clean (110)-oriented RuAl surface, C atom (bonded to F and 2 C, and to Ru of the surface; one of 2 alike) of intact adsorbed hexafluorobutadiene, θ = 1.00 nm⁻² / r2SCAN+rVV10 (remark: at best metastable, as a reacted form is lower) / r(C-F) 1.38 Å / minimum C–C bond length 1.44 Å / longest C–C bond length 1.46 Å / adsorbate–surface C–Ru bond length 2.15 Å / perpendicular height above the outermost heavy atom of the adsorbate-free substrate 2.2 Å
bare amorphous InGaZnO4, C atom (in CF; bonded to F, and to O and Ga of the surface) of reacted CF2 (split into CF (on Ga and O) and F (on Ga and Zn)), coverage 0.86 per nm² / r2SCAN+rVV10 (remark: one small patch, and a learned potential made the glass; other products may be lower) / r(C-F) 1.32 Å / adsorbate–surface C–O bond length 1.22 Å / adsorbate–surface C–Ga bond length 2.04 Å / perpendicular height above the outermost heavy atom of the adsorbate-free substrate 0.0 Å
H-covered Ru(0001) (θ = 1 ML, fcc sites), C atom (in C4HF6; bonded to F and 2 C) of reacted hexafluorobutadiene (turned into C4HF6 (with H from the slab, on Ru)), θ = 0.99 nm⁻² / r2SCAN+rVV10 (remark: other products may be lower) / r(C-F) 1.35 Å / minimum C–C bond length 1.35 Å / longest C–C bond length 1.46 Å / perpendicular height above the outermost heavy atom of the adsorbate-free substrate 2.8 Å
clean (100)-oriented TiN surface, C atom (in C4F6; bonded to F and 2 C; one of 2 alike) of reacted octafluorocyclobutane (split into C4F6 (on Ti) and 2 × F (on Ti)), θ = 0.86 nm⁻² / r2SCAN+rVV10 (remark: other products may be lower) / r(C-F) 1.30 Å / minimum C–C bond length 1.34 Å / longest C–C bond length 1.49 Å / perpendicular height above the outermost heavy atom of the adsorbate-free substrate 4.1 Å